Calculated properties

Task: estimate the DFT (r2SCAN) result for substitutional Au on the Ni site in orthorhombic Ga4CuNi (space group Fmmm, No. 69) (on 1 of 4 sublattice sites).
Answer: mean dopant-site bond length (CN = 10) 2.658 Å and lattice volume change on a per-atom basis 3.689 %

Task: estimate the HSE03 result for the rhombohedral Al2Ga3N2As3(11-20) surface (space group R3m, No. 160) (slab thickness = 5.5 Å).
Answer: theoretical min. direct gap 1.042 eV

Q: What does DFT (PBEsol) give for orthorhombic Al4RhRu3 (space group Fmmm, No. 69)?
A: The theoretical band gap Eg is 0.00 eV.

Q: What does DFT (PBEsol) give for substitutional Cu on the Ni site (site 1 of 4) in trigonal Ni8Mn3Sc (space group P3m1, No. 156) (on 1 of 24 sublattice sites)?
A: The DOS within ~0.4 eV of EF is 0.922 states/eV per atom, the electron spin polarization in an energy window around EF is -32.42 %, the M_tot per cell is 42.3 μB and the maximum site-projected spin moment is 3.666 μB.

Q: What does LDA (VWN) give for La substituting for Y in Y2ScN3 (space group P-3m1) (1 in 18)?
A: The theoretical highest occupied to lowest unoccupied eigenvalue gap is 0.000 eV.

Q: What does PET-OMat-S (machine-learned potential) give for Cu3Al4 (space group R3m)?
A: The incompressibility is 106 GPa.

Q: What does hybrid DFT (HSE06) give for substitutional Pb on the In site in cubic BiInAg4 (space group F-43m, No. 216) (on 1 of 4 sublattice sites) (remark: doubtful: it includes the strain energy of another functional's geometry)?
A: The ΔE_sub is 0.10 eV.

Q: What does MACE-MPA-0 (machine-learned potential) give for trigonal Ni5MgTe6 (space group P-31m, No. 162)?
A: The incompressibility is 81 GPa.